[DFT-r2SCAN] AuInTe2 (I-42m, tetragonal): mean electron effective mass = 0.27 m_e